RbMgCrBr6 (P312), (11-20) surface, 13.3 Å film by r²SCAN+rVV10 -> CBM depth below vacuum 5.36 eV